(2,4-dimethylpentadienyl)(ethylcyclopentadienyl)ruthenium adsorbed on amorphous HfO2 with 6.7 OH per nm², molecular adsorption, coverage 0.84 nm⁻² / rev-vdW-DF2//r²SCAN+rVV10 (remark: not checked against measurements; one small patch, and a learned potential made the glass) / adsorption energy E_ads (negative = exothermic): -1.15 eV
Si2H6 adsorbed on amorphous Al2O3 with 7.2 OH per nm², coverage 0.90 per nm², intact / r²SCAN+rVV10 (remark: not checked against measurements; one small patch, and a learned potential made the glass; the surface is metastable, as it has a lower form) / adsorption energy E_ads (negative = exothermic): -0.63 eV
GaEt3 adsorbed on hydroxylated bixbyite In2O3(111), with 3.4 bridging OH per nm², molecular adsorption, coverage 0.56 nm⁻² / r²SCAN+rVV10 (remark: not checked against measurements; at best metastable, as a reacted form is lower in r2SCAN+rVV10) / adsorption energy E_ads (negative = exothermic): -1.66 eV
AlMe adsorbed on α-cristobalite SiO2(101) with 4.9 single silanols per nm², molecular adsorption, coverage 0.61 nm⁻² / r²SCAN+rVV10 (remark: this method missed its lab check) / adsorption energy E_ads (negative = exothermic): -0.89 eV
SiH4 adsorbed on amorphous Si3N4 (F: 4.3 nm⁻², NH: 4.3 nm⁻²), molecular adsorption, coverage 0.86 nm⁻² / RPA@PBEsol//r²SCAN+rVV10 (remark: not checked against measurements; one small patch, and a learned potential made the glass; the surface is metastable, as it has a lower form) / adsorption energy E_ads (negative = exothermic): -0.19 eV
ZrCl4 adsorbed on a bare Si0.5Ge0.5(100) slab, p(2×2), dimers buckled, molecular adsorption, coverage 0.82 nm⁻² / ωB97M-V//r²SCAN+rVV10 (remark: the same calculation in r2SCAN+rVV10 missed its lab check; one random arrangement of the alloy) / adsorption energy E_ads (negative = exothermic): -1.75 eV
HF adsorbed on AlN(0001), with OH on three in four of the top Al atoms and H2O on the rest, coverage 1.00 per nm², intact / HSE06-D3//r²SCAN+rVV10 (remark: not checked against measurements; the slab has an unscreened polarization field; the surface is metastable, as it has a lower form; at best metastable, as a reacted form is lower in r2SCAN+rVV10) / adsorption energy E_ads (negative = exothermic): -0.89 eV
fluorine adatom on silicon (111) whose top-layer atoms each carry one hydrogen atom, 0.87 adsorbates per nm² / RPBE-D3//r²SCAN+rVV10 (remark: not checked against measurements; a bond of the surface opens) / adsorption energy E_ads (negative = exothermic): -3.20 eV / adsorption energy relative to ½ F2: -2.22 eV
SiO on Al-terminated gamma-TiAl(110) / rev-vdW-DF2 (remark: this method missed its lab check; some starts fell apart, so it may be short-lived) / E_ads (negative if bound): -3.02 eV / formation energy relative to H2O(g), SiH4(g) and H2(g): -1.71 eV
SiH4 adsorbed on bare tetragonal SrTiO3(001) with SrO termination, molecular adsorption, coverage 0.83 nm⁻² / ωB97M-V//r²SCAN+rVV10 (remark: not checked against measurements; the real surface's reconstruction is left out) / adsorption energy E_ads (negative = exothermic): -1.30 eV
CH3COOH on the clean Mo(110) surface, molecular adsorption, coverage 0.89 nm⁻² / vdW-DF2 (remark: the same calculation in r2SCAN+rVV10 missed its lab check) / adsorption energy E_ads (negative = exothermic): -1.20 eV
CH3C(CH3)NH adsorbed on the W(110) surface / r²SCAN+rVV10//rev-vdW-DF2 (remark: the same calculation in rev-vdW-DF2 missed its lab check) / E_ads (negative if bound): -2.53 eV / formation energy relative to CH4(g), NH3(g) and H2(g): 0.99 eV
SiH2I2 on the bare InP(110) surface, molecular adsorption, coverage 0.68 nm⁻² / HSE06-D3//r²SCAN+rVV10 (remark: the same calculation in r2SCAN+rVV10 missed its lab check; at best metastable, as a reacted form is lower in r2SCAN+rVV10) / adsorption energy E_ads (negative = exothermic): -1.27 eV
atomic Br adsorbed on bare Ge(100), with buckled dimers (p(2×2)), coverage 0.78 per nm² / r²SCAN+rVV10 (remark: this method missed its lab check) / adsorption energy E_ads (negative = exothermic): -3.03 eV / adsorption energy relative to ½ Br2: -1.86 eV
NbCl3 adsorbed on Si-terminated NbSi2(10-12) / r²SCAN+rVV10//rev-vdW-DF2 (remark: the same calculation in rev-vdW-DF2 missed its lab check; the surface itself rearranges) / E_ads (negative if bound): -4.39 eV / formation energy w.r.t. Nb(s) + HCl(g) + H2(g): -5.02 eV
MoOBr3 adsorbed on tetragonal MoSi2(110) with mixed Mo/Si termination / RPBE//rev-vdW-DF2 (remark: the same calculation in rev-vdW-DF2 missed its lab check) / E_ads (negative if bound): -2.99 eV / ΔEf [Mo(s), HBr(g), H2O(g), H2(g) reference]: -3.90 eV
H2O adsorbed on Ru(0001), with a quarter layer of O in hcp hollows (2×2), coverage 0.99 per nm², intact / RPBE (remark: not checked against measurements) / adsorption energy E_ads (negative = exothermic): -0.38 eV
NH3/h-BN (freestanding monolayer), molecular adsorption, coverage 0.74 nm⁻² / rev-vdW-DF2//r²SCAN+rVV10 (remark: not checked against measurements) / adsorption energy E_ads (negative = exothermic): -0.13 eV
HCl adsorbed on the Si-terminated CoSi2(111) surface / optB88-vdW//rev-vdW-DF2 (remark: the same calculation in rev-vdW-DF2 missed its lab check) / E_ads (negative if bound): -0.25 eV
NH3 adsorbed on the Ir(111) surface / RPBE//rev-vdW-DF2 (remark: the same calculation in rev-vdW-DF2 missed its lab check) / E_ads (negative if bound): -0.74 eV
AlCl adsorbed on Al-terminated Al3Ti(110) / optB88-vdW//rev-vdW-DF2 (remark: the same calculation in rev-vdW-DF2 missed its lab check) / E_ads (negative if bound): -1.98 eV / formation energy w.r.t. Al(s) + HCl(g) + H2(g): -1.78 eV
Al(CH3)Cl2 adsorbed on Rh(111) / rev-vdW-DF2 (remark: this method missed its lab check) / E_ads (negative if bound): -2.06 eV / ΔEf [Al(s), CH4(g), HCl(g), H2(g) reference]: -3.59 eV
Al(CH3CH(CH2)CH3)2I adsorbed on Al-terminated θ-CuAl2(001) / optB88-vdW//rev-vdW-DF2 (remark: the same calculation in rev-vdW-DF2 missed its lab check) / E_ads (negative if bound): -1.83 eV / ΔEf [Al(s), CH4(g), HI(g), H2(g) reference]: 2.06 eV
N2O on am-InGaZnO4 with a surface OH concentration of 6.9×10¹⁴ cm⁻², molecular adsorption, coverage 0.86 nm⁻² / r²SCAN+rVV10 (remark: not checked against measurements; one small patch, and a learned potential made the glass; the surface is metastable, as it has a lower form) / adsorption energy E_ads (negative = exothermic): -0.43 eV